DFT results

EuH in Fm-3m by r²SCAN → formation energy from the elements -0.48 eV/atom
Cu2Sb in P4/nmm by GGA-PBEsol → formation energy from the elements 0.01 eV/atom [lab value: formation enthalpy -11.7 kJ/mol (298 K)]
Ba1 Be3 O4 in P-62c, hexagonal by r²SCAN → formation energy from the elements -2.94 eV/atom
Br2 Pb3 Te2 in C2/m, monoclinic by r2SCAN+rVV10 → formation energy from the elements -0.68 eV/atom
Mg1 O4 Te1 in P2/c, monoclinic by r2SCANh → formation energy from the elements -1.77 eV/atom
Ca1 Nd1 Te2 in P4/mmm, tetragonal by r2SCAN+rVV10 → formation energy from the elements -1.78 eV/atom
La3 S6 Sb1 in P21, monoclinic by r2SCAN+rVV10 → formation energy from the elements -1.94 eV/atom
Ga2BiSe in I41/amd by r2SCAN+rVV10 → formation energy from the elements -0.14 eV/atom
delafossite CuAlO2 in R-3m by r²SCAN → formation energy from the elements -2.30 eV/atom
Al2 B2 Ba1 O7 in R32, rhombohedral by r²SCAN → formation energy from the elements -3.07 eV/atom
Al2 Cu2 Se1 Te3 in C2, monoclinic by r²SCAN → formation energy from the elements -0.49 eV/atom
Co1 O48 Sc7 Sr16 W8 in P1, triclinic by r2SCAN+U → formation energy from the elements -3.11 eV/atom
La16MgPd15Sb32 in I-42m by r2SCAN+rVV10 → formation energy from the elements -0.99 eV/atom
In1 N1 Sm3 in Pm-3m, cubic by r²SCAN → formation energy from the elements -1.11 eV/atom
Rb2Pb2Se3 in I213 by r2SCAN+rVV10 → formation energy from the elements -0.89 eV/atom
Hg3 In2 S1 Se5 in R3, rhombohedral by r2SCAN+rVV10 → formation energy from the elements -0.44 eV/atom
Ca1 O8 V3 in C2/m, monoclinic by r²SCAN → formation energy from the elements -2.75 eV/atom
As6 Ni17 O32 in P2/m, monoclinic by r2SCAN+U → formation energy from the elements -1.37 eV/atom
BiRhS in P213 by HSE → formation energy from the elements -0.59 eV/atom
Au1 Sb15 Si16 Te48 in P1, triclinic by r2SCAN+rVV10 → formation energy from the elements -0.13 eV/atom
C2 Co1 Er1 in Amm2, orthorhombic by r²SCAN → formation energy from the elements -0.42 eV/atom
C1 N2 Zn1 in I-42d, tetragonal by HSE → formation energy from the elements -0.09 eV/atom
Bi1 S6 Sc3 in P21/m, monoclinic by r2SCAN+D4 → formation energy from the elements -1.74 eV/atom
B1 Nd1 Pt3 in P4mm, tetragonal by r²SCAN → formation energy from the elements -0.96 eV/atom
Ga1 N1 Sn1 Sr2 in P21/m, monoclinic by r2SCAN+rVV10 → formation energy from the elements -0.73 eV/atom
Nb1 Os1 in Pm-3m, cubic by r²SCAN → formation energy from the elements -0.15 eV/atom
Au8 Ta1 in I4/mmm, tetragonal by r²SCAN → formation energy from the elements 0.05 eV/atom
LiInW2O8 in C2/c by r²SCAN → formation energy from the elements -2.29 eV/atom
Ce1 Co1 Ga1 in C2/m, monoclinic by r²SCAN → formation energy from the elements -0.52 eV/atom
Bi8 O28 Ta3 W1 Y4 in P2/m, monoclinic by r²SCAN → formation energy from the elements -2.40 eV/atom
Mg1 O32 Sn4 Sr23 in Cmmm, orthorhombic, spin polarization neglected by r2SCANh → formation energy from the elements -2.76 eV/atom
F1 La3 Mo4 O16 in P-1, triclinic by r²SCAN → formation energy from the elements -2.83 eV/atom